PBE run on tetragonal perovskite BaTiO3 finished: density = 5.796 g/cm^3, average nearest-neighbor distance = 2.087 Å, lattice parameter a = 3.986 Å, c lattice constant = 4.206 Å, mean distance d_avg of the 4 nearest atoms from the Ba site = 2.807 Å [lab value: density = 6000 kg/m³ (tetragonal), a = 3.989, c = 4.029 Å (tetragonal perovskite type)]
PBEsol run on MnFeTi4O8 in F-43m, No. 216, +2% biaxial strain in the (001) plane finished: density = 4.712 g/cm^3, average nearest-neighbor distance = 1.989 Å, minimum first-shell distance around Ti = 2.027 Å, longest Ti bond length in the first coordination shell = 2.052 Å, lattice strain Δd/d_0 of the (001) planes = -2.785 %